Simulation summary

Crystal & Symmetry & Case & Functional & Remark & Result \\
\hline
Cd2AsAt & I-42d & - & DFT (PBEsol) & - & formation energy from the elements -0.2 eV atom⁻¹ \\
CaMg$_2$Te$_3$ & Immm & - & DFT (PBEsol) & without LO-TO splitting & highest-frequency Γ mode without LO–TO splitting 213 cm^-1 \\
Ga$_5$N$_4$ & R$\bar{3}$m & - & vdW-DF3-opt1 & - & cell volume per atom 11 A^3/atom \\
BiNbO$_4$ (bismuth niobate) & C2/c & +1% equibiaxial strain in (001) & HSE06 hybrid DFT & - & distance from bismuth to the furthest atom in its first coordination sphere 2.552 angstrom \\
ordered Sr$_{0.5}$Ca$_{0.5}$O$_2$ & P2/c & - & DFT (PBEsol) & - & static relative permittivity 9 \\
Ca$_2$V$_2$O$_7$ (calcium pyrovanadate) & C2/m & - & DFT (PBEsol) & - & incompressibility 78 GPa \\
LaAg4In & F-43m & - & HSE06 hybrid DFT & doubtful: the gap is so narrow that the bands may be inverted & reciprocal of the direction-averaged inverse hole effective mass 0.178 m₀ \\
Pt$_2$CuLi & Fm$\bar{3}$m & keeping the Pt$_2$CuZn lattice & LDA (VWN) & - & theoretical band gap E$_g$ 0.0 eV \\
LiInCu$_4$ & F$\bar{4}$3m & - & r2SCAN meta-GGA & - & cell volume per atom 14 A^3/atom \\
ordered CaCuP$_{0.5}$As$_{0.5}$ & P$\bar{6}$m2 & [1$\bar{1}$00] axis strained uniaxially by +0.8% & r2SCAN meta-GGA & doubtful: the gap is so narrow that the bands may be crossed or inverted & theoretical minimum direct band gap 0.989 eV \\
Sc$_2$AsPSe$_8$ & P1 & keeping the Au$_2$AsPSe$_8$ lattice & r2SCAN+D3(BJ) & without LO-TO splitting & highest-frequency Γ mode without LO–TO splitting 444 cm^-1 \\
Ga4AlPAs4 & R3m & -0.75% biaxial strain in the (0001) plane & r2SCAN meta-GGA & - & lowest zone-center optical phonon frequency (negative if imaginary) 48.35 cm^-1 \\